{"compound": "Cu2MnO4Sb", "space_group": "P-3m1", "method": "r2SCAN+U", "interband contribution to ε2 at 3 eV": 3.7, "interband contribution to ε2 at 5 eV": 6.2}
{"compound": "MgZr3Al", "space_group": "Cmcm", "method": "r2SCAN", "interband contribution to ε2 at 0.5 eV": 56, "interband contribution to ε2 at 0.75 eV": 43, "interband contribution to ε2 at 1 eV": 43, "interband contribution to ε2 at 1.25 eV": 37, "interband contribution to ε2 at 1.5 eV": 30, "interband contribution to ε2 at 2 eV": 25}
{"compound": "GeAs3", "space_group": "R-3m", "method": "r2SCAN+rVV10", "interband contribution to ε2 at 3 eV": 27, "interband contribution to ε2 at 5 eV": 10}
{"compound": "intermetallic Pu2RuAg", "space_group": "P4/mmm", "method": "r2SCAN", "interband contribution to ε2 at 3 eV": 16, "interband contribution to ε2 at 5 eV": 7.8}
{"compound": "hafnium selenide (HfSe)", "space_group": "P63/mmc", "method": "r2SCAN", "interband contribution to ε2 at 0.5 eV": 37, "interband contribution to ε2 at 0.75 eV": 36, "interband contribution to ε2 at 1 eV": 33, "interband contribution to ε2 at 1.25 eV": 26, "interband contribution to ε2 at 1.5 eV": 22, "interband contribution to ε2 at 2 eV": 17}
{"compound": "Sc3ON2", "space_group": "Immm", "method": "r2SCAN", "interband contribution to ε2 at 0.5 eV": 5.7, "interband contribution to ε2 at 0.75 eV": 1.7, "interband contribution to ε2 at 1 eV": 1.0, "interband contribution to ε2 at 1.25 eV": 0.62, "interband contribution to ε2 at 1.5 eV": 0.43, "interband contribution to ε2 at 2 eV": 0.34}
{"compound": "intermetallic Sc5MgAu4", "space_group": "P4/mmm", "method": "r2SCAN", "interband contribution to ε2 at 0.5 eV": 68, "interband contribution to ε2 at 0.75 eV": 33, "interband contribution to ε2 at 1 eV": 16, "interband contribution to ε2 at 1.25 eV": 12, "interband contribution to ε2 at 1.5 eV": 11, "interband contribution to ε2 at 2 eV": 8.2}
{"compound": "C3N3Sn2Zr8", "space_group": "P-3m1", "method": "r2SCAN", "interband contribution to ε2 at 0.5 eV": 63, "interband contribution to ε2 at 0.75 eV": 44, "interband contribution to ε2 at 1 eV": 38, "interband contribution to ε2 at 1.25 eV": 32, "interband contribution to ε2 at 1.5 eV": 26, "interband contribution to ε2 at 2 eV": 22}
{"compound": "intermetallic SrCa2Mg", "space_group": "P4/mmm", "method": "r2SCAN", "interband contribution to ε2 at 3 eV": 3.4, "interband contribution to ε2 at 5 eV": 2.3}
{"compound": "strontium copper germanide (SrCu6Ge2)", "space_group": "P4/mmm", "method": "r2SCAN", "interband contribution to ε2 at 0.5 eV": 47, "interband contribution to ε2 at 0.75 eV": 52, "interband contribution to ε2 at 1 eV": 30, "interband contribution to ε2 at 1.25 eV": 25, "interband contribution to ε2 at 1.5 eV": 16, "interband contribution to ε2 at 2 eV": 15}
{"compound": "intermetallic V8Ga", "space_group": "Fmmm", "method": "r2SCAN", "interband contribution to ε2 at 3 eV": 25, "interband contribution to ε2 at 5 eV": 8.1}
{"compound": "magnesium zirconium carbide (MgZr4C3)", "space_group": "R-3m", "method": "r2SCAN", "interband contribution to ε2 at 3 eV": 11, "interband contribution to ε2 at 5 eV": 7.7}
{"compound": "TiPd3In", "space_group": "C2/m", "method": "r2SCAN", "interband contribution to ε2 at 0.5 eV": 54, "interband contribution to ε2 at 0.75 eV": 55, "interband contribution to ε2 at 1 eV": 36, "interband contribution to ε2 at 1.25 eV": 33, "interband contribution to ε2 at 1.5 eV": 35, "interband contribution to ε2 at 2 eV": 25}
{"compound": "Pd2CuAu6", "space_group": "C2/m", "method": "r2SCAN", "interband contribution to ε2 at 0.5 eV": 58, "interband contribution to ε2 at 0.75 eV": 31, "interband contribution to ε2 at 1 eV": 21, "interband contribution to ε2 at 1.25 eV": 20, "interband contribution to ε2 at 1.5 eV": 17, "interband contribution to ε2 at 2 eV": 13}
{"compound": "intermetallic ZrNi6Zn6", "space_group": "Immm", "method": "r2SCAN", "interband contribution to ε2 at 3 eV": 12, "interband contribution to ε2 at 5 eV": 6.8}
{"compound": "intermetallic Nb2VRu3", "space_group": "P4/mmm", "method": "r2SCAN", "interband contribution to ε2 at 3 eV": 30, "interband contribution to ε2 at 5 eV": 16}
{"compound": "intermetallic Y2Ni3PtGa2", "space_group": "P3m1", "method": "r2SCAN", "interband contribution to ε2 at 3 eV": 8.6, "interband contribution to ε2 at 5 eV": 7.0}
{"compound": "intermetallic Rh2TaSn", "space_group": "I4/mmm", "method": "r2SCAN", "interband contribution to ε2 at 0.5 eV": 32, "interband contribution to ε2 at 0.75 eV": 35, "interband contribution to ε2 at 1 eV": 25, "interband contribution to ε2 at 1.25 eV": 20, "interband contribution to ε2 at 1.5 eV": 19, "interband contribution to ε2 at 2 eV": 19}
{"compound": "Hf2SiAs3", "space_group": "P-4m2", "method": "r2SCAN", "interband contribution to ε2 at 3 eV": 18, "interband contribution to ε2 at 5 eV": 15}
{"compound": "intermetallic Pt2PdIn", "space_group": "P21/m", "method": "r2SCAN", "interband contribution to ε2 at 3 eV": 11, "interband contribution to ε2 at 5 eV": 6.1}
{"compound": "NbFe3B2", "space_group": "Cmmm", "method": "r2SCAN", "interband contribution to ε2 at 3 eV": 15, "interband contribution to ε2 at 5 eV": 11}
{"compound": "hafnium niobium silicide (Hf2NbSi2)", "space_group": "P4/mbm", "method": "r2SCAN", "interband contribution to ε2 at 3 eV": 15, "interband contribution to ε2 at 5 eV": 11}
{"compound": "intermetallic BaZn2Sn2", "space_group": "P4/nmm", "method": "r2SCAN", "interband contribution to ε2 at 0.5 eV": 45, "interband contribution to ε2 at 0.75 eV": 19, "interband contribution to ε2 at 1 eV": 10, "interband contribution to ε2 at 1.25 eV": 8.6, "interband contribution to ε2 at 1.5 eV": 16, "interband contribution to ε2 at 2 eV": 23}
{"compound": "intermetallic Mg3PdCu2In3", "space_group": "P-62m", "method": "r2SCAN", "interband contribution to ε2 at 3 eV": 9.1, "interband contribution to ε2 at 5 eV": 3.8}